Compound  Symmetry  Theory  Orbital moment mL of the most magnetic atom calculated with PBEsol [Bohr magnetons]
FePt2  I4/mmm  PBEsol with spin-orbit coupling in second variation  0.057